First-principles data

ScGeTe (P-3m1) / r²SCAN / theoretical energy gap 0.00 eV
NbRe$_4$N$_3$ (#187) / r²SCAN / theoretical energy gap 0.00 eV
V$_2$MoO$_8$ (#35) / DD-r2SCANH with spin-orbit coupling / theoretical energy gap 2.47 eV
Cs$_2$Cd$_5$SnSe$_8$ (#111) / r2SCAN+rVV10 / theoretical energy gap 0.23 eV
AgAlGe$_2$As$_4$ (#82) / HSE06 / theoretical energy gap 0.59 eV
La$_5$BiTe$_4$ (#139) / r2SCAN+rVV10 / theoretical energy gap 0.00 eV
ordered AuIn$_{1.5}$Ga$_{0.5}$ (#115) / r²SCAN / theoretical energy gap 0.00 eV
NaLa$_3$GeTe$_3$ (#221) / r2SCAN+rVV10 / theoretical energy gap 0.00 eV